{"formula": "Li₂Pd₃H₃", "sg": "I4/mmm", "xc": "DFT (r2SCAN)", "formation energy per atom [eV/atom]": -0.34}
{"formula": "CaCu₂Al₂", "sg": "I4/mmm", "xc": "DFT-PBEsol", "V/N [A^3/atom]": 17.4}
{"formula": "CsBa₂Nb₄N₈", "sg": "I4/mmm", "xc": "a learned potential, harmonic, on a structure that the potential relaxed and DFT didn't", "frequency of the softest zone-centre optic mode with a machine-learning interatomic potential (negative when imaginary) [1/cm]": 39, "ω_max(Γ) (MLIP, no LO-TO splitting) [1/cm]": 1017, "minimum phonon frequency over cell-doubling q-points with a machine-learned interatomic potential (negative values denote imaginary frequencies) [1/cm]": 16, "wavenumber of the largest imaginary mode from a machine-learned force field (written as negative, 0 if absent) [1/cm]": 0, "maximum phonon frequency (machine-learning potential) [1/cm]": 1017, "mean phonon frequency ⟨ω⟩ (MLIP) [1/cm]": 326}
{"formula": "Ti2CH2", "sg": "P-3m1", "xc": "time-dependent r2SCAN", "energy loss at the strongest EEL peak by time-dependent density functional theory [eV]": 22.4}
{"formula": "Ta4AlC5", "sg": "I4/m", "xc": "DFT-PBE", "magnetization M [μB per atom]": 0.00}
{"formula": "KTbTl₄Pb₂", "sg": "I4/mmm", "xc": "a learned potential, quasi-harmonic to first order, on a structure that the potential relaxed and DFT didn't", "average linear thermal expansion coefficient at 300 K (machine-learning potential) [ppm/K]": 25.8, "Grüneisen parameter γ at 300 K (MLIP)": 2.15, "αV KT (300 K, ML potential) [MPa/K]": 3.19, "a-axis CTE at 300 K (MLIP) [ppm/K]": 25.4, "linear thermal expansion coefficient along the b axis at 300 K from a machine-learned potential [ppm/K]": 25.4, "axial thermal expansivity (1/c)(dc/dT) at 300 K from an ML potential [ppm/K]": 26.4}
{"formula": "BaPt₂Al₂", "sg": "I4/mmm", "xc": "DFT-PBEsol", "formation energy per atom [eV/atom]": -0.89}
{"formula": "HfPd₅", "sg": "Cmmm", "xc": "isotropic Eliashberg theory in PBEsol", "isotropic Eliashberg Tc [K]": 0.0}
{"formula": "α-ZrNI", "sg": "Pmmn", "xc": "r2SCAN, averaged at 300 K", "mean hole effective mass mh* [mₑ]": 0.45}
{"formula": "LaRuBr", "sg": "P-3m1", "xc": "r2SCAN+rVV10", "density [g/cc]": 6.22, "energy relative to the most stable decomposition products [meV/atom]": 81, "atomization energy per atom [eV/atom]": 5.23, "total density of states (TDOS) at EF [per eV per atom]": 0.63}
{"formula": "Sb(SO₄)Cl", "sg": "P-1", "xc": "r2SCAN+rVV10", "computed band gap [eV]": 4.37}
{"formula": "K₃₄Cd₅SiO₂₄", "sg": "P31m", "xc": "DFT (r2SCAN)", "magnetization M [μB per atom]": 0.00}
{"formula": "B2 LuPd", "xc": "PBEsol, Reuss's bound at 300 K", "bulk modulus in the Reuss approximation at 300 K calculated with the PBEsol functional [GPa]": 107.4}
{"formula": "NaReN₂", "sg": "P2₁/m", "xc": "DFT (r2SCAN)", "magnetization M [μB per atom]": 0.00}
{"formula": "NbVO₂(PO₄)₂", "sg": "P4/n", "xc": "r2SCAN+rVV10", "formation energy per atom [eV/atom]": -2.59}
{"formula": "Hg2CdCl4", "sg": "C2/m", "xc": "HSE06+D3", "energy relative to the most stable decomposition products [meV/atom]": 39}